rutile titanium(IV) oxide, iron replacing titanium (FeTi), charge -2, spin 2, about D2h symmetry, nucleus: Fe with 6 O at 2.04 to 2.10 Å, part of the defect and with the most spin by HSE06 → integrated spin magnetization in the atom's Voronoi volume 3.704 electrons, s-projected spin magnetization within the atom's PAW sphere 0.014 electrons, l = 1 component of the spin population in the atom's PAW sphere 0.016 electrons, atomic d spin population ρ_d (PAW sphere) 3.653 electrons
the gas-phase dissociative ionization e⁻ + SiHMe(OEt)2 → SiHMe(OEt)⁺ + OEt + 2 e⁻ by r2SCAN-D4//ωB97X-D3(BJ) (remark: not checked against measurements; a structure keeps a stray imaginary mode) → 0 K thermochemical threshold energy 11.19 eV
clean ruthenium (0001) surface, reaction RuCp2 → C10H9Ru* + H* (by C-H scission; RuCp2 = bis(cyclopentadienyl)ruthenium) at a full inhibitor layer of pyridine (bound by pyridine → pyridine*; 2.5 per nm²), 1.57 nm² cell, gas at 10 Pa by transition-state theory on r2SCAN+rVV10 (remark: not checked against measurements; the inhibitors move aside, over an unknown barrier; with estimated vibrations) → Arrhenius activation energy E_a with the adsorbed state as initial state, T = 250 °C 1.04 eV, log10 of the frequency factor for reaction of the adsorbed molecule in s⁻¹ at 250 °C 12.1, log10 of the rate constant from the adsorbed state in s⁻¹ at 250 °C 2.1, lg(k_rev/s⁻¹), T = 250 °C 4.6, log10 of the reactive uptake coefficient at 250 °C -7.5
Cl2 on TiN(111) with the next N layer replaced by a full layer of O, coverage 1.08 per nm², reacted: split into 2 × Cl (on Ti), 1 Cl-Cl bond opened by r2SCAN+rVV10 (remark: not checked against measurements; an idealized termination; other products may be lower) → adsorption energy with surface reaction, referenced to the gas-phase molecule (exothermic negative) -3.56 eV
3C-carborundum, boron replacing carbon (BC), 3C polytype, charge +1, spin 1, about C3v symmetry, nucleus: C with 4 Si at 1.87 to 1.89 Å, 3.08 Å from the atom with the most spin, mean of 3 alike by r2SCAN on HSE06 geometries (remark: the ground state is unsure) → integrated spin magnetization in the atom's Voronoi volume 0.030 electrons
gas-phase dissociative electron attachment e⁻ + SiEtCl2 → SiCl2 + C2H5⁻ by r2SCAN-D4//ωB97X-D3(BJ) (remark: not checked against measurements) → 0 K thermochemical threshold energy 2.39 eV
thermal ALD of Ir on Ir(111) using Ir(acac)3 and Si2H6, doses: 10 Pa for 2 s then 100 Pa for 10 s, with 5 s purges, acac: acetylacetonate by a mean-field microkinetic model on RPBE//rev-vdW-DF2 (worse than guessing on published processes) (remark: this model missed its lab check; the model has no sink for the precursor's carbon, so any that stays limits growth; no growth of Ir, with solid Ir3Si4 favoured; that may be false, as this functional puts deposition too far uphill) → net Ir loading per cycle at T = 100 °C 0.00 atoms/nm², net Ir loading per cycle at T = 200 °C 0.00 atoms/nm², net Ir loading per cycle at T = 300 °C 0.00 atoms/nm², net Ir loading per cycle at T = 400 °C 0.00 atoms/nm²
the reaction MoF6* + H* → MoF5* + HF* on Mo(110) precovered with 10.7 H per nm², 1.12 nm² cell by harmonic transition-state theory on r2SCAN+rVV10//rev-vdW-DF2 (remark: the same calculation in rev-vdW-DF2 missed its lab check on clean surfaces' barriers; a bond is so stretched that an adsorbate may be little more than its pieces; an adsorbed state may be short-lived; a ligand has nearly left the adsorbed molecule; may be too fast, as any rise to the separated fragments isn't counted) → log10 of the forward rate constant in s⁻¹ at 200 °C, per site at unit coverages -0.9, log10 of the forward rate constant in s⁻¹ at 300 °C, per site at unit coverages 1.4, log10 of the forward rate constant in s⁻¹ at 400 °C, per site at unit coverages 3.1